Computed values

## Si on Ga's site near the interface of Si3N4 on the polar faces of Al0.25Ga0.75N, 3.9 Å into the Al0.25Ga0.75N from interface 2, the N face, (000-1), of Al0.25Ga0.75N against Si3N4, at a site bonded to 4 N
DFT-r2SCAN results
remark: one site in one model; shallow levels aren't counted
stable charge across the gap of Al0.25Ga0.75N: 1 e